{"compound": "crystal of MoSe2 grown at anion share 0 and a temperature of 600 °C, with niobium doping of 10^19.6 per cm³", "method": "Our DFT code (r²SCAN)", "log10 of the hole concentration in cm⁻³": 19.25, "acceptor level measured from the valence-band edge [eV]": 0.0840, "log₁₀(solubility/cm⁻³)": 20.05, "dopant supersaturation [eV]": -0.203}
{"compound": "Al-doped 4H-SiC (N_Al = 10^19.9 cm⁻³, T_growth = 1600 °C, anion share = 1)", "method": "VASP (PBEsol)", "log10 of the hole concentration in cm⁻³": 19.25, "acceptor level measured from the valence-band edge [eV]": 0.160, "dopant supersaturation [eV]": -0.181}
{"compound": "crystal of SnO grown at anion share 1 and a temperature of 700 °C, with sodium doping of 10^19.7 per cm³", "method": "HSE (33% exact exchange) defect energies in mass action", "log10 of the hole concentration in cm⁻³": 19.61, "log₁₀(solubility/cm⁻³)": 19.69, "dopant supersaturation [eV]": 0.00368}
{"compound": "silver-doped ZnTe with a dopant concentration of 10^20.7 cm⁻³, annealed at 500 °C after growth at 1000 °C, an anion share of 1 and a hydrogen partial pressure of 10^−1 bar", "method": "HSE (33% exact exchange) defect energies in mass action", "log10 of the hole concentration in cm⁻³": 20.07, "log10 of the compensating charge density in e/cm³": 19.3}
{"compound": "beryllium-doped BP with a dopant concentration of 10^18.82 cm⁻³, annealed at 700 °C after growth at 1100 °C, an anion share of 0.3 and a hydrogen partial pressure of 10^−1 bar", "method": "HSE (25% exact exchange, 33% in cubic BN) defect energies in mass action", "log10 of the hole concentration in cm⁻³": 18.52, "log10 of the compensating charge density in e/cm³": 13.05, "log₁₀(solubility/cm⁻³)": 19.06, "dopant supersaturation [eV]": -0.132}
{"compound": "crystal of SnSe grown at anion share 1 and a temperature of 400 °C, with sodium doping of 10^18.9 per cm³", "method": "HSE (33% exact exchange) defect energies in mass action", "log10 of the hole concentration in cm⁻³": 18.95, "dopant supersaturation [eV]": -0.0884}
{"compound": "crystal of GaAs grown at anion share 0.5 and a temperature of 450 °C, with zinc doping of 10^19 per cm³", "method": "VASP (PBEsol with hybrid band edges)", "log10 of the hole concentration in cm⁻³": 19.00, "acceptor level measured from the valence-band edge [eV]": 0.0223, "log₁₀(solubility/cm⁻³)": 18.96, "dopant supersaturation [eV]": 0.0121}
{"compound": "beryllium-doped diamond (C) with [Be] = 10^19.6 cm⁻³ grown at 1100 °C", "method": "VASP (PBEsol)", "log10 of the hole concentration in cm⁻³": 11.66, "dopant supersaturation [eV]": 3.57}
{"compound": "crystal of MoS2 grown at anion share 0 and a temperature of 600 °C, with niobium doping of 10^19.6 per cm³", "method": "Our DFT code (r²SCAN)", "log10 of the hole concentration in cm⁻³": 19.21, "acceptor level measured from the valence-band edge [eV]": 0.0980, "log₁₀(solubility/cm⁻³)": 19.63, "dopant supersaturation [eV]": -0.0159}
{"compound": "CdTe, doped with 10^16.7 cm⁻³ Li, grown at 420 °C with anion share 0.6", "method": "Our DFT code (r²SCAN)", "log10 of the hole concentration in cm⁻³": 16.69, "acceptor level measured from the valence-band edge [eV]": 0.0498, "log10 of the compensating charge density in e/cm³": 12.95, "log₁₀(solubility/cm⁻³)": 19.93, "dopant supersaturation [eV]": -0.609}
{"compound": "CuI, doped with 10^15.1 cm⁻³ Zn, grown at 350 °C with anion share 0.9", "method": "VASP (PBEsol with hybrid band edges)", "log10 of the hole concentration in cm⁻³": 19.34, "acceptor level measured from the valence-band edge [eV]": 0.150}
{"compound": "SnS, doped with 10^20.3 cm⁻³ Na, grown at 700 °C with anion share 1", "method": "VASP (PBEsol with hybrid band edges)", "log10 of the hole concentration in cm⁻³": 20.31, "acceptor level measured from the valence-band edge [eV]": 0.00140, "log₁₀(solubility/cm⁻³)": 20.55, "dopant supersaturation [eV]": -0.135}
{"compound": "GaP, doped with 10^18.9 cm⁻³ Mg, grown at 1000 °C with anion share 0.8 and 10^−2 bar of hydrogen, annealed at 500 °C", "method": "VASP (PBEsol)", "log10 of the hole concentration in cm⁻³": 18.90, "log₁₀(solubility/cm⁻³)": 19.38, "dopant supersaturation [eV]": -0.226}
{"compound": "ZnTe with 3% MgTe, doped with 10^18.3 cm⁻³ P, grown at 1000 °C with anion share 0.25 and 10^0 bar of hydrogen, annealed at 450 °C", "method": "VASP (PBEsol with hybrid band edges)", "log10 of the hole concentration in cm⁻³": 18.07, "log10 of the compensating charge density in e/cm³": 16.2, "log₁₀(solubility/cm⁻³)": 19.30, "dopant supersaturation [eV]": -0.513}
{"compound": "WSe2, doped with 10^19.47 cm⁻³ Nb, grown at 1100 °C with anion share 0.6", "method": "VASP (PBEsol)", "log10 of the hole concentration in cm⁻³": 19.30, "log₁₀(solubility/cm⁻³)": 21.23, "dopant supersaturation [eV]": -0.984}
{"compound": "crystal of WS2 grown at anion share 0.8 and a temperature of 1100 °C, with niobium doping of 10^20.6 per cm³", "method": "HSE06 defect energies in mass action", "log10 of the hole concentration in cm⁻³": 20.60, "dopant supersaturation [eV]": -0.0411}
{"compound": "crystal of GaSb grown at anion share 1 and a temperature of 700 °C, with zinc doping of 10^18 per cm³", "method": "Our DFT code (r²SCAN)", "log10 of the hole concentration in cm⁻³": 18.08, "acceptor level measured from the valence-band edge [eV]": 0.0106, "log₁₀(solubility/cm⁻³)": 20.84, "dopant supersaturation [eV]": -1.16}
{"compound": "crystal of AlSb grown at anion share 0 and a temperature of 900 °C, with germanium doping of 10^18.5 per cm³", "method": "HSE (33% exact exchange) defect energies in mass action", "log10 of the hole concentration in cm⁻³": 18.50, "log₁₀(solubility/cm⁻³)": 19.99, "dopant supersaturation [eV]": -0.699}
{"compound": "GaAs alloyed with 20% InAs, co-doped with 10^20.6 cm⁻³ Be and 10^19.7 cm⁻³ Se and grown at 900 °C with an anion share of 0.8", "method": "VASP (PBEsol with hybrid band edges)", "log10 of the hole concentration in cm⁻³": 20.22, "acceptor level measured from the valence-band edge [eV]": 0.0191, "log10 of the compensating charge density in e/cm³": 19.98, "dopant supersaturation [eV]": 0.152}
{"compound": "crystal of GaAs grown at anion share 0.5 and a temperature of 750 °C, with magnesium doping of 10^17.9 per cm³", "method": "HSE (33% exact exchange) defect energies in mass action", "log10 of the hole concentration in cm⁻³": 17.84, "log10 of the compensating charge density in e/cm³": 12.28, "dopant supersaturation [eV]": -0.284}
{"compound": "Ge, doped with 10^18 cm⁻³ Ga, grown at 800 °C", "method": "VASP (PBEsol)", "log10 of the hole concentration in cm⁻³": 18.82, "dopant supersaturation [eV]": -1.19}
{"compound": "GaAs incorporating 5% AlAs and 10^16.8 magnesium atoms per cm³, grown at 550 °C with anion share 0.65 under a hydrogen pressure of 10^−0.5 bar and subsequently heat-treated at 550 °C", "method": "VASP (PBEsol with hybrid band edges)", "log10 of the hole concentration in cm⁻³": 16.79, "log10 of the compensating charge density in e/cm³": 12.69, "log₁₀(solubility/cm⁻³)": 17.70, "dopant supersaturation [eV]": -0.293}
{"compound": "germanium–silicon with 50% silicon content, grown at 900 °C and doped with gallium to 10^19.85 atoms/cm³ and tin to 10^20 atoms/cm³", "method": "VASP (PBEsol with hybrid band edges)", "log10 of the hole concentration in cm⁻³": 19.85, "acceptor level measured from the valence-band edge [eV]": 0.0256, "dopant supersaturation [eV]": -0.188}
{"compound": "crystal of BAs grown at anion share 1 and a temperature of 900 °C, with beryllium doping of 10^19.3 per cm³", "method": "Our DFT code (r²SCAN)", "log10 of the hole concentration in cm⁻³": 19.30, "acceptor level measured from the valence-band edge [eV]": 0.0464, "log₁₀(solubility/cm⁻³)": 19.52, "dopant supersaturation [eV]": -0.107}
{"compound": "Ge, doped with 10^19.84 cm⁻³ Ga and 10^20.7 cm⁻³ Sn, grown at 820 °C", "method": "VASP (PBEsol with hybrid band edges)", "log10 of the hole concentration in cm⁻³": 19.84, "log10 of the compensating charge density in e/cm³": 12.32, "dopant supersaturation [eV]": -0.189}
{"compound": "crystal of MoTe2 grown at anion share 0 and a temperature of 650 °C, with antimony doping of 10^18.5 per cm³", "method": "VASP (PBEsol)", "log10 of the hole concentration in cm⁻³": 17.86, "dopant supersaturation [eV]": -0.193}
{"compound": "annealed B-doped Si (B content 10^20.4 cm⁻³, growth temperature 1200 °C, hydrogen pressure during growth 10^−4 bar, annealing temperature 600 °C)", "method": "Our DFT code (r²SCAN)", "log10 of the hole concentration in cm⁻³": 20.40, "acceptor level measured from the valence-band edge [eV]": 0.0274, "dopant supersaturation [eV]": 0.135}
{"compound": "crystal of AlSb grown at anion share 0.55 and a temperature of 600 °C, with zinc doping of 10^18.6 per cm³", "method": "Our DFT code (r²SCAN)", "log10 of the hole concentration in cm⁻³": 18.60, "acceptor level measured from the valence-band edge [eV]": 0.0334, "log10 of the compensating charge density in e/cm³": 12.08, "dopant supersaturation [eV]": -0.602}
{"compound": "crystal of GaAs grown at anion share 0.6 and a temperature of 800 °C, with beryllium doping of 10^18.8 per cm³", "method": "HSE (33% exact exchange) defect energies in mass action", "log10 of the hole concentration in cm⁻³": 18.80, "dopant supersaturation [eV]": -0.512}
{"compound": "crystal of SnS grown at anion share 1 and a temperature of 700 °C, with silver doping of 10^20.3 per cm³", "method": "VASP (PBEsol with hybrid band edges)", "log10 of the hole concentration in cm⁻³": 20.28, "acceptor level measured from the valence-band edge [eV]": 0.00140, "log10 of the compensating charge density in e/cm³": 18.05, "dopant supersaturation [eV]": 0.171}
{"compound": "Si with 10% Ge, doped with 10^19.5 cm⁻³ Ga and 10^20 cm⁻³ Sn, grown at 900 °C", "method": "VASP (PBEsol with hybrid band edges)", "log10 of the hole concentration in cm⁻³": 19.50, "acceptor level measured from the valence-band edge [eV]": 0.0396, "log10 of the compensating charge density in e/cm³": 14.27, "dopant supersaturation [eV]": -0.0316}
{"compound": "ZnSe–ZnTe alloy (50% ZnTe) doped with Li to 10^16 cm⁻³ and grown at 1000 °C at anion share 0.5", "method": "VASP (PBEsol with hybrid band edges)", "log10 of the hole concentration in cm⁻³": 16.51, "log10 of the compensating charge density in e/cm³": 15.06, "log₁₀(solubility/cm⁻³)": 20.95, "dopant supersaturation [eV]": -1.19}